DFT results

We ran DFT-LDA on La3NbO7 (Cmcm) (-2.4% uniaxial strain along [100]) (remark: doubtful) and found that its conduction-band effective mass is 1.37 m0. When ordered PbHf0.5Ti0.5O3 (I4mm) (-1% (100) biaxial strain) is calculated with RPBE (remark: doubtful), the conduction-band effective mass is 0.88 m0. When In8Te3Se3S2 (Pm) is calculated with r²SCAN+D3(BJ), the conduction-band effective mass is 0.12 m0. When In2YAlN4 (Pm) is calculated with DFT (PBE), the conduction-band effective mass is 0.14 m0.